HSE06 predicts that triclinic Ga27As26N in P1 has an E_f of -0.4 eV/atom.
r2SCAN+rVV10 gives monoclinic BiCuSb14Te24 in Cm an E_f of -0.1 eV/atom.
r2SCAN gives monoclinic Y15TiGe16O56 in Cm an E_f of -2.8 eV/atom.
r2SCAN predicts that monoclinic KAg11V12F72 in C2/m has an E_f of -2.6 eV/atom.
r2SCAN predicts that Hf3Nb2Al3 in P63/mcm has an E_f of -0.4 eV/atom.
r2SCAN+rVV10 predicts that tetragonal Nb5Se2 in I4/mmm has an E_f of -0.5 eV/atom.
HSEsol gives Cs8Sm7Ge8SbSe32 in P1 an E_f of -1.2 eV/atom.
rev-vdW-DF2 predicts that Bi3Te4 in P-3m1 has an E_f of -0.2 eV/atom.